DFT results

## a-InGaZnO₄ obtained at a quenching rate of 270 K ps⁻¹, O atom (bonded to 1 In and 3 Zn; 3.93 Å from the defect) at an O vacancy (charge 0; the missing O was bonded to 2 In, 1 Ga and 1 Zn; nearest metals Zn at 1.8 Å, In at 1.9 Å, In at 2.7 Å, Ga at 3.3 Å and Ga at 3.5 Å)
r²SCAN results
remark: not checked against measurements; a learned potential made the glass; includes a lasting rearrangement of the glass; with the core hole its sign may differ
initial-state O 1s core-level binding energy shift relative to the O average in the defect-free film: -0.42 eV
O 1s BE shift (initial state only, same atom, defective minus pristine): -0.36 eV